First-principles data

near-interfacial oxygen vacancy in the Al2SiO5/GaN(0001) system, interface 2: N-polar GaN (000-1) vs. amorphous Al2SiO5, site 3.7 Å inside the Al2SiO5, bonded to 1 Al + 1 Si by HISS (remark: one site in one model; shallow levels aren't counted; includes a wider rearrangement of the stack; a lower structure may be missing) → energetically favoured charge state with EF at the top of the GaN valence band 2 e, most stable defect charge when the Fermi energy is at the bottom of the GaN conduction band 0.00 e
Si dangling bond with N_3 back-bonding and an added H, near the Si3N4-on-GaN(1-100) interface, at a depth of 4.5 Å in amorphous Si3N4 from interface 1 by r2SCAN (remark: one site in one model; shallow levels aren't counted; a lower structure may be missing) → energetically favoured charge state with EF at the top of the GaN valence band 2 e, most stable defect charge when the Fermi energy is at the bottom of the GaN conduction band 0.00 e